First-principles data

We ran ωB97M-V//ωB97X-D3(BJ) on gaseous TiEtCl2⁺ (cation of: dichloro(ethyl)titanium) and found that its multiplicity of the most stable spin state is 1.
We ran ωB97M-V//ωB97X-D3(BJ) on gaseous TiF (name: titanium monofluoride) and found that its multiplicity of the most stable spin state is 4.
When gaseous WF3⁺ (cation of: tungsten trifluoride) is calculated with ωB97M-V//ωB97X-D3(BJ) (remark: a ground state's spin is unsure; spin-contaminated), the multiplicity of the most stable spin state is 1.
We ran ωB97M-V//ωB97X-D3(BJ) on gaseous HfCp2Cl⁺ (cation of: chlorobis(cyclopentadienyl)hafnium) and found that its multiplicity of the most stable spin state is 1.
We ran ωB97M-V//ωB97X-D3(BJ) on gaseous WCp(CO)(NO)⁺ (cation of: carbonyl(cyclopentadienyl)(nitrosyl)tungsten) and found that its multiplicity of the most stable spin state is 2.
We ran ωB97M-V//ωB97X-D3(BJ) on gaseous IrFCl2 (name: dichlorofluoroiridium) and found that its multiplicity of the most stable spin state is 3.
We ran ωB97M-V//ωB97X-D3(BJ) on gaseous Mo(NtBu)⁺ (cation of: (tert-butylimido)molybdenum) and found that its multiplicity of the most stable spin state is 4.
When gaseous Fe(CO)4(CNMe)⁺ (cation of: tetracarbonyl(methyl isocyanide)iron) is calculated with ωB97M-V//ωB97X-D3(BJ), the multiplicity of the most stable spin state is 2.
When gaseous Zn(SMe)⁺ (cation of: (methanethiolato)zinc) is calculated with ωB97M-V//ωB97X-D3(BJ), the multiplicity of the most stable spin state is 1.
When gaseous IrMeF3⁺ (cation of: trifluoro(methyl)iridium) is calculated with ωB97M-V//ωB97X-D3(BJ), the multiplicity of the most stable spin state is 1.
When gaseous Si(NsBu2) (name: (di-sec-butylamido)silicon) is calculated with ωB97M-V//ωB97X-D3(BJ), the multiplicity of the most stable spin state is 2.
We ran ωB97M-V//ωB97X-D3(BJ) on gaseous MoCpBr⁺ (cation of: bromo(cyclopentadienyl)molybdenum) and found that its multiplicity of the most stable spin state is 4.
We ran ωB97M-V//ωB97X-D3(BJ) on gaseous InMe(SiMe3)⁻ (anion of: methyl(trimethylsilyl)indium) and found that its multiplicity of the most stable spin state is 1.
When gaseous MnCp⁻ (anion of: (cyclopentadienyl)manganese) is calculated with ωB97M-V//ωB97X-D3(BJ), the multiplicity of the most stable spin state is 6.
When gaseous MnCp⁺ (cation of: (cyclopentadienyl)manganese) is calculated with ωB97M-V//ωB97X-D3(BJ), the multiplicity of the most stable spin state is 6.
When gaseous GaMe(NMe3) (name: methyl(trimethylamine)gallium) is calculated with ωB97M-V//ωB97X-D3(BJ), the multiplicity of the most stable spin state is 1.
When gaseous WCl5(NHMe2)⁻ (anion of: pentachloro(dimethylamine)tungsten) is calculated with ωB97M-V//ωB97X-D3(BJ), the multiplicity of the most stable spin state is 3.
When gaseous Ru(CO)4⁺ (cation of: tetracarbonylruthenium) is calculated with ωB97M-V//ωB97X-D3(BJ), the multiplicity of the most stable spin state is 2.
We ran ωB97M-V//PBE0-D3(BJ) on gaseous Fe(CO)4(CNMe) (CNMe: methyl isocyanide) and found that its multiplicity (2S + 1) of the ground state is 1.
We ran ωB97M-V//ωB97X-D3(BJ) on gaseous RhF2(OH)⁻ (anion of: difluoro(hydroxo)rhodium) and found that its multiplicity of the most stable spin state is 2.
We ran ωB97M-V//ωB97X-D3(BJ) on gaseous AlOF2⁺ (cation of: difluorooxoaluminium) and found that its multiplicity of the most stable spin state is 3.
When gaseous MoF5 is calculated with ωB97M-V//PBE0-D3(BJ), the multiplicity (2S + 1) of the ground state is 2.
We ran ωB97M-V//ωB97X-D3(BJ) on gaseous Fe(OAc)2 (name: bis(acetato)iron) and found that its multiplicity of the most stable spin state is 5.
When gaseous HfCl(OMe)⁻ (anion of: chloro(methoxo)hafnium) is calculated with ωB97M-V//ωB97X-D3(BJ), the multiplicity of the most stable spin state is 2.
When gaseous IrO2Br2 (name: dibromodioxoiridium) is calculated with ωB97M-V//ωB97X-D3(BJ), the multiplicity of the most stable spin state is 2.
When gaseous MoMeCl⁻ (anion of: chloro(methyl)molybdenum) is calculated with ωB97M-V//ωB97X-D3(BJ), the multiplicity of the most stable spin state is 6.
We ran ωB97M-V//ωB97X-D3(BJ) on gaseous FeCpCl (name: chloro(cyclopentadienyl)iron) and found that its multiplicity of the most stable spin state is 5.
We ran ωB97M-V//ωB97X-D3(BJ) on gaseous ZrF(OH)⁻ (anion of: fluoro(hydroxo)zirconium) and found that its multiplicity of the most stable spin state is 2.
We ran ωB97M-V//PBE0-D3(BJ) on gaseous YBr and found that its multiplicity (2S + 1) of the ground state is 1.
When gaseous AuO⁻ (anion of: gold monoxide) is calculated with ωB97M-V//ωB97X-D3(BJ), the multiplicity of the most stable spin state is 1.
We ran ωB97M-V//ωB97X-D3(BJ) on gaseous Mo(NMe2)3⁺ (cation of: tris(dimethylamido)molybdenum) (remark: a ground state's spin is unsure) and found that its multiplicity of the most stable spin state is 3.
We ran ωB97M-V//ωB97X-D3(BJ) on gaseous Fe(CO)(NO)⁻ (anion of: carbonyl(nitrosyl)iron) (remark: spin-contaminated) and found that its multiplicity of the most stable spin state is 1.